Computed values

Crystal, Symmetry, Functional, Result
CoIr4Ga3, I4/mmm, DFT-r2SCAN, DOS at E_F with SOC 0.20 per eV per atom
Mg3Pt12Bi, P4/mmm, DFT-r2SCAN, cell volume per atom 16 Å3/atom
cubic TaW2Cr, F-43m, DFT-r2SCAN, modulus of elasticity in shear 112 GPa; tensile modulus 296 GPa; Poisson's ratio σ 0.32; ρ 16.3 g/cm³; hydrostatic bulk modulus 274 GPa; A^U 0.24
orthorhombic Y3CuAu2Cd2In, Amm2, DFT-r2SCAN, "ħω_p 3.85 eV; RMS Fermi velocity 4.25 ×10⁵ m/s; λ × ρ_0 16.4 ×10⁻¹⁶ Ω m²; minimum plasma frequency 2.91 eV; ω_p,max 5.24 eV; product of bulk resistivity and mean free path (ρ_0λ) along the optimal axis 8.84 ×10⁻¹⁶ Ω m²"